compound, system, method, nearest surface Ru distance from adsorbate C [angstrom], nearest surface Ru distance from adsorbate O [angstrom], d(C–H) in the adsorbate [angstrom], C–C bond length in the adsorbate [angstrom], d(C–O) in the adsorbate [angstrom], d(O–H) in the adsorbate [angstrom]
CH3CHOH adsorbed on Ru(0001) precovered with 5.9 Cl per nm², 1.02 nm² cell, rev-vdW-DF2, 2.17, 2.15, 1.10, 1.51, 1.48, 1.00